First-principles data

## trigonal LiAgRuBr₆ in P-31c
r²SCAN+rVV10 results
total magnetic moment per atom: 0.0 μB per atom